First-principles data

At the DFT (r2SCAN) level, NbGaGe (Cmcm) shows a Ga quadrupolar coupling constant CQ (absolute value) of 12.2 MHz, a highest zero-field quadrupole resonance frequency of the Ga nuclei of 6.42 MHz, a Vzz(Ge) of 15.8 ×10²¹ V/m², an EFG asymmetry parameter η at the Ge site of 0.25, a Ge quadrupolar coupling constant CQ (absolute value) of 74.7 MHz and a highest zero-field quadrupole resonance frequency of the Ge nuclei of 12.4 MHz.